Computed values

Q: What does SevenNet-0 (machine-learned potential) give for CaHgOS in P63mc?
A: The VRH shear modulus G is 28.06 GPa, the Young's modulus (Voigt–Reuss–Hill average) is 74.04 GPa, the elastic stiffness c11 is 103.1 GPa, the elastic stiffness c12 is 50.83 GPa, the elastic stiffness c13 is 46.68 GPa and the elastic stiffness c33 is 120.7 GPa.

Q: What does DFT-LDA give for ordered In0.5Sc0.5N in #156?
A: The cell volume per atom is 14.5 A^3/atom.